Computed values

a-InGaZnO4 (6.9 OH/nm²), surface O atom (bonded to H and Ga, and to Hf of the adsorbate; 0.9 Å below the adsorbate-free surface's top heavy atom) beside intact adsorbed Hf(NEtMe)4, adsorption density 0.43 nm⁻² by r2SCAN+rVV10 (remark: one small patch, and a learned potential made the glass; the surface is metastable, as it has a lower form; at best metastable, as a reacted form is lower) -> length of the O–H bond 0.96 Å, length of the O–Ga bond 1.98 Å, O–Hf(ads) bond length 2.19 Å
hydroxyl-terminated α-Al2O3(0001) at a bridging OH coverage of 15.3 nm⁻², surface O atom (bonded to H and 2 Al, and to Co of the adsorbate; donating 2 H bonds to O; level with the adsorbate-free surface's top heavy atom) beside the adsorbed product of the step O-H* + CoCp(CO)2 → O-Co(CO)2* + CpH, adsorption density 0.73 nm⁻² by r2SCAN+rVV10 (remark: the product may have lower forms) -> length of the O–H bond 0.98 Å, minimum bond distance r_min(O–Al) 1.88 Å, maximum O–Al bond length 1.98 Å, O–Co(ads) bond length 1.97 Å, shortest donated H-bond distance d(H···O) 2.11 Å
hydroxylated (0001) slab of hexagonal La2O3 (OH coverage: 10.0 nm⁻²), surface O atom (bonded to H and 2 La, and to Al of the adsorbate; donating an H bond to O; 0.1 Å above the adsorbate-free surface's top heavy atom) beside the adsorbed product of the step O-AlMe(OiPr)* + H2O → O-Al(OH)(OiPr)* + CH4 (earlier: AlMe2(OiPr) monomer binds at O-H and loses Me as CH4), adsorption density 0.83 nm⁻² by r2SCAN+rVV10 (remark: one of several forms of this termination; the surface is metastable, as it has a lower form; the product may have lower forms) -> length of the O–H bond 0.98 Å, minimum bond distance r_min(O–La) 2.59 Å, maximum O–La bond length 2.81 Å, O–Al(ads) bond length 1.78 Å, H-bond distance between its own H and the accepting O atom 1.83 Å
AlN(10-10), with one OH on each top Al and one H on each top N, surface O atom (bonded to H and Al, and to Hf of the adsorbate; accepting an H bond from N, donating an H bond to O; level with the adsorbate-free surface's top heavy atom) beside reacted Hf(NMe2)4 (split into C6H18HfN3 (on O) and C2H7N (with H from the slab, with no bond to the surface)), coverage 1.08 per nm² by r2SCAN+rVV10 (remark: the surface is metastable, as it has a lower form; other products may be lower) -> length of the O–H bond 0.97 Å, length of the O–Al bond 1.76 Å, O–Hf(ads) bond length 2.39 Å, hydrogen-bond distance to the H of the donor N–H group 2.15 Å, H-bond distance between its own H and the accepting O atom 2.18 Å